Computed values

trigonal KSnGeH in P3m1, temperature: 300, bands: hse06, carriers: electrons, doping: 19; AMSET (r²SCAN's bands fitted to HSE06's, with spin-orbit coupling); electron mobility at 300 K (AMSET): 1340 cm² V⁻¹ s⁻¹; μ_e (AMSET, 300 K, second-best axis): 1878 cm² V⁻¹ s⁻¹; relative contribution of polar optical phonons to electron scattering in the pure crystal at 300 K: 83 %; polar optical phonon scattering rate of electrons in the pure crystal at 300 K: 13.5 per ps; μ_n from AMSET at 300 K and 10¹⁹ electrons/cm³: 789 cm² V⁻¹ s⁻¹; n-type electrical conductivity from AMSET at a carrier density of 10¹⁹ cm⁻³ and T = 300 K: 1264 S/cm
tetragonal barium magnesium bismuth chloride BaMgBiCl in P4/nmm, temperature: 300, bands: hse06, carriers: electrons, doping: 19; AMSET (r²SCAN's bands fitted to HSE06's, with spin-orbit coupling); electron mobility at 300 K (AMSET): 32 cm² V⁻¹ s⁻¹; μ_e (AMSET, 300 K, second-best axis): 42 cm² V⁻¹ s⁻¹; relative contribution of polar optical phonons to electron scattering in the pure crystal at 300 K: 98 %; polar optical phonon scattering rate of electrons in the pure crystal at 300 K: 118.0 per ps; μ_n from AMSET at 300 K and 10¹⁹ electrons/cm³: 66 cm² V⁻¹ s⁻¹; n-type electrical conductivity from AMSET at a carrier density of 10¹⁹ cm⁻³ and T = 300 K: 106 S/cm
Cu2PdWTe4 in P-42m, temperature: 300, bands: hse06, carriers: electrons, doping: 19; AMSET (r²SCAN's bands fitted to HSE06's, with spin-orbit coupling); electron mobility at 300 K (AMSET): 36 cm² V⁻¹ s⁻¹; μ_e (AMSET, 300 K, second-best axis): 42 cm² V⁻¹ s⁻¹; relative contribution of polar optical phonons to electron scattering in the pure crystal at 300 K: 67 %; polar optical phonon scattering rate of electrons in the pure crystal at 300 K: 23.3 per ps; μ_n from AMSET at 300 K and 10¹⁹ electrons/cm³: 25 cm² V⁻¹ s⁻¹; n-type electrical conductivity from AMSET at a carrier density of 10¹⁹ cm⁻³ and T = 300 K: 41 S/cm
cubic magnesium orthosilicate (Mg2SiO4) in Fd-3m, temperature: 300, bands: hse06, carriers: electrons, doping: 19; AMSET (r²SCAN's bands fitted to HSE06's, with spin-orbit coupling); electron mobility at 300 K (AMSET): 227 cm² V⁻¹ s⁻¹; μ_e (AMSET, 300 K, second-best axis): 227 cm² V⁻¹ s⁻¹; relative contribution of polar optical phonons to electron scattering in the pure crystal at 300 K: 92 %; polar optical phonon scattering rate of electrons in the pure crystal at 300 K: 17.6 per ps; μ_n from AMSET at 300 K and 10¹⁹ electrons/cm³: 95 cm² V⁻¹ s⁻¹; n-type electrical conductivity from AMSET at a carrier density of 10¹⁹ cm⁻³ and T = 300 K: 152 S/cm
orthorhombic magnesium orthogermanate (Mg2GeO4) in Imma, temperature: 300, bands: hse06, carriers: electrons, doping: 19; AMSET (r²SCAN's bands fitted to HSE06's, with spin-orbit coupling); electron mobility at 300 K (AMSET): 204 cm² V⁻¹ s⁻¹; μ_e (AMSET, 300 K, second-best axis): 213 cm² V⁻¹ s⁻¹; relative contribution of polar optical phonons to electron scattering in the pure crystal at 300 K: 97 %; polar optical phonon scattering rate of electrons in the pure crystal at 300 K: 24.2 per ps; μ_n from AMSET at 300 K and 10¹⁹ electrons/cm³: 112 cm² V⁻¹ s⁻¹; n-type electrical conductivity from AMSET at a carrier density of 10¹⁹ cm⁻³ and T = 300 K: 180 S/cm
rhombohedral cesium indium oxide CsInO2 in R-3m, temperature: 300, carriers: electrons, doping: 20; AMSET in r²SCAN with spin-orbit coupling; electron mobility at 300 K (AMSET): 73 cm² V⁻¹ s⁻¹; S (AMSET, n_e = 10²⁰ cm⁻³, T = 300 K): -46 μV K⁻¹; maximum n-type power factor at 300 K (AMSET): 3.3 μW/(cm K²)
KNa2Cu3P2 in R-3m, temperature: 300, carriers: electrons, doping: 19; AMSET in r²SCAN with spin-orbit coupling; electron mobility at 300 K (AMSET): 146 cm² V⁻¹ s⁻¹; Seebeck coefficient calculated with AMSET at 300 K and an electron concentration of 10¹⁹ cm⁻³: -298 μV K⁻¹; maximum n-type power factor at 300 K (AMSET): 52.2 μW/(cm K²)
trigonal CdSb2O6 in P-31m, temperature: 300, carriers: electrons, doping: 19; AMSET in r²SCAN with spin-orbit coupling; electron mobility at 300 K (AMSET): 95 cm² V⁻¹ s⁻¹; Seebeck coefficient calculated with AMSET at 300 K and an electron concentration of 10¹⁹ cm⁻³: -131 μV K⁻¹; maximum n-type power factor at 300 K (AMSET): 3.3 μW/(cm K²); vs lab value: CdSb2O6 (P-31m): electron mobility 1.9 cm²/(V s) (film, 1.3e+20 carriers per cm³, Hall mobility, Y-doped)
InSi2SCl in P3m1, temperature: 300, bands: hse06, carriers: electrons, doping: 19; AMSET (r²SCAN's bands fitted to HSE06's, with spin-orbit coupling); electron mobility at 300 K (AMSET): 227 cm² V⁻¹ s⁻¹; μ_e (AMSET, 300 K, second-best axis): 245 cm² V⁻¹ s⁻¹; relative contribution of polar optical phonons to electron scattering in the pure crystal at 300 K: 96 %; polar optical phonon scattering rate of electrons in the pure crystal at 300 K: 24.8 per ps; μ_n from AMSET at 300 K and 10¹⁹ electrons/cm³: 167 cm² V⁻¹ s⁻¹; n-type electrical conductivity from AMSET at a carrier density of 10¹⁹ cm⁻³ and T = 300 K: 268 S/cm